Computed values

According to r²SCAN, Ta<sub>2</sub>Ru<sub>3</sub>Sn<sub>2</sub> (R3m) (at T = 300 K) has an ω at 50% κ<sub>ph</sub> accumulation (100 nm grains) of 86 cm^-1 and an ω at 90% κ<sub>ph</sub> accumulation (100 nm grains) of 168 cm^-1.

According to r²SCAN, Gd3Cu3Sb4 (I-43d) (at 600 K) has an ω at 50% κ<sub>ph</sub> accumulation (100 nm grains) of 42 cm^-1 and an ω at 90% κ<sub>ph</sub> accumulation (100 nm grains) of 115 cm^-1.